Q: What does HISS give for a (010)-oriented surface of RuScTa$_2$ (Immm, orthorhombic) (film thickness 6.7 Å)?
A: The electronic density of states near the Fermi level (within about 0.2 eV) is 0.794 states/eV per atom.

Q: What does DFT (r2SCAN) give for a (11$\bar{2}$0)-oriented surface of AuNiPd$_2$ (R$\bar{3}$m, rhombohedral) (film thickness 8.3 Å)?
A: The electronic density of states near the Fermi level (within about 0.2 eV) is 0.584 states/eV per atom, the DOS spin polarization near E$_F$ is -51.51 % and the largest on-site spin moment is 1.189 μB.

Q: What does DFT (PBEsol) give for CoFe$_5$Pd$_2$Pt$_2$ (Pmm2, orthorhombic)?
A: The electronic density of states near the Fermi level (within about 0.4 eV) is 0.886 states/eV per atom, the DOS spin polarization near E$_F$ is -42.33 %, the largest on-site spin moment is 2.926 μB and the excess enthalpy over a mechanical mixture of Pmmm Fe$_5$CoPt$_4$ and Pmmm Fe$_5$CoPd$_4$ is -2.793 meV atom⁻¹.

Task: estimate the optPBE-vdW result for OSnTi$_3$ (Cmcm, orthorhombic) (remark: doubtful: it includes the strain energy of another functional's geometry).
Answer: formation energy -1.28 eV atom⁻¹